{"formula": "RaVSi2O7", "sg": "I4/mmm", "xc": "r²SCAN+U", "magnetic moment [μB per atom]": 0.00}
{"formula": "monoclinic LiCuCl4", "sg": "P21/c", "xc": "r²SCAN+rVV10", "magnetic moment [μB per atom]": 0.00}
{"formula": "hexagonal PuIr6Si4", "sg": "P-6m2", "xc": "r2SCAN", "magnetic moment [μB per atom]": 0.00}
{"formula": "orthorhombic V4AlSn", "sg": "Cmmm", "xc": "r2SCAN", "magnetic moment [μB per atom]": 0.00}
{"formula": "NbCoRh", "sg": "Cmcm", "xc": "r2SCAN", "magnetic moment [μB per atom]": 0.00}
{"formula": "trigonal ZrW3Fe8", "sg": "P3m1", "xc": "r2SCAN", "magnetic moment [μB per atom]": 1.65}
{"formula": "Ba2YV3O8", "sg": "Pmmm", "xc": "r²SCAN+U", "magnetic moment [μB per atom]": 0.00}
{"formula": "monoclinic La6PdAu2", "sg": "P21/c", "xc": "r2SCAN", "magnetic moment [μB per atom]": 0.14}
{"formula": "tetragonal LaCoIrP2", "sg": "I-4m2", "xc": "r2SCAN", "magnetic moment [μB per atom]": 0.00}
{"formula": "trigonal V4CAs2N", "sg": "P-3m1", "xc": "r2SCAN", "magnetic moment [μB per atom]": 0.00}
{"formula": "rhombohedral Ca2LaNi8Pt", "sg": "R-3m", "xc": "r2SCAN", "magnetic moment [μB per atom]": 0.20}
{"formula": "Ti2CrPd9", "sg": "P4/mmm", "xc": "r2SCAN", "magnetic moment [μB per atom]": 0.00}
{"formula": "monoclinic LiCaPuO5", "sg": "C2/c", "xc": "r2SCAN", "magnetic moment [μB per atom]": 0.00}
{"formula": "Ca3CoN3", "sg": "P63/m", "xc": "r2SCAN", "magnetic moment [μB per atom]": 0.00}
{"formula": "RbTiF4", "sg": "P4/mbm", "xc": "r²SCAN+U", "magnetic moment [μB per atom]": 0.00}
{"formula": "Mn(SO2)2(AsF6)2", "sg": "Fdd2", "xc": "r²SCAN+U", "magnetic moment [μB per atom]": 0.00}
{"formula": "tetragonal Cu2MnAlTe4", "sg": "I-42m", "xc": "r²SCAN+rVV10", "magnetic moment [μB per atom]": 0.50}
{"formula": "monoclinic Ni2MnTe6", "sg": "C2/m", "xc": "r²SCAN+rVV10", "magnetic moment [μB per atom]": 0.00}
{"formula": "monoclinic Fe2Pd8Zn", "sg": "C2/m", "xc": "r2SCAN", "magnetic moment [μB per atom]": 0.78}
{"formula": "tetragonal TiVPt2", "sg": "P4/mmm", "xc": "r2SCAN", "magnetic moment [μB per atom]": 0.00}
{"formula": "monoclinic La8Al3Ge9", "sg": "C2/m", "xc": "r2SCAN", "magnetic moment [μB per atom]": 0.07}
{"formula": "monoclinic Ta2V3Si4", "sg": "P21/c", "xc": "r2SCAN", "magnetic moment [μB per atom]": 0.00}
{"formula": "triclinic Li2Ni3O6", "sg": "P-1", "xc": "r²SCAN+U", "magnetic moment [μB per atom]": 0.00}
{"formula": "rhombohedral MnCr2GeTe6", "sg": "R3", "xc": "r²SCAN+rVV10", "magnetic moment [μB per atom]": 0.93}
{"formula": "tetragonal Y4Zr", "sg": "I4/m", "xc": "r2SCAN", "magnetic moment [μB per atom]": 0.03}
{"formula": "monoclinic TlMgVBr6", "sg": "C2", "xc": "r²SCAN+U+rVV10", "magnetic moment [μB per atom]": 0.22}
{"formula": "Rb2Gd2Te3S", "sg": "P3m1", "xc": "r²SCAN+rVV10", "magnetic moment [μB per atom]": 0.00}
{"formula": "tetragonal Tl2ZnNiF6", "sg": "P4/mmm", "xc": "r²SCAN+U", "magnetic moment [μB per atom]": 0.00}
{"formula": "tetragonal ordered Sr0.75Ca0.25", "sg": "I4/mmm", "xc": "r2SCAN", "magnetic moment [μB per atom]": 0.18}
{"formula": "(NH4)2RuCl6", "sg": "Fm-3m", "xc": "r²SCAN+rVV10", "magnetic moment [μB per atom]": 0.12}
{"formula": "monoclinic KUSiO5", "sg": "C2/c", "xc": "r²SCAN+U", "magnetic moment [μB per atom]": 0.00}
{"formula": "Cs3KCo2Br8", "sg": "P-3m1", "xc": "r²SCAN+U+rVV10", "magnetic moment [μB per atom]": 0.00}